When monoclinic AlInTe3 (Cc, no. 9) is calculated with an estimate of the branch point (r2SCAN+rVV10), the charge neutrality level (CNL) measured from the top of the valence band is 0.36 eV. We ran an estimate of the branch point (r2SCAN+rVV10) on trigonal AlGaN2 (P3m1, no. 156) and found that its charge neutrality level (CNL) measured from the top of the valence band is 2.25 eV. When tetragonal AlIn2P3 (I-4m2, no. 119) is calculated with an estimate of the branch point (r2SCAN+rVV10), the charge neutrality level (CNL) measured from the top of the valence band is 0.58 eV. We ran an estimate of the branch point (r2SCAN) on trigonal Ca2O3Sr (P-3m1, no. 164) and found that its charge neutrality level (CNL) measured from the top of the valence band is 2.67 eV. When BeSnAsP (Cc) is calculated with an estimate of the branch point (r2SCAN), the charge neutrality level (CNL) measured from the top of the valence band is 0.08 eV. When rhombohedral SSe4Zn5 (R3m, no. 160) is calculated with an estimate of the branch point (r2SCAN), the charge neutrality level (CNL) measured from the top of the valence band is 1.23 eV. We ran an estimate of the branch point (r2SCAN) on monoclinic SSe2Zn3 (Cc, no. 9) and found that its charge neutrality level (CNL) measured from the top of the valence band is 1.34 eV. We ran an estimate of the branch point (r2SCAN) on triclinic Ba3Ga4O9 (P-1, no. 2) and found that its charge neutrality level (CNL) measured from the top of the valence band is 2.71 eV. When tetragonal CN2Zn (I-42d, no. 122) is calculated with an estimate of the branch point (r2SCAN), the charge neutrality level (CNL) measured from the top of the valence band is 1.73 eV.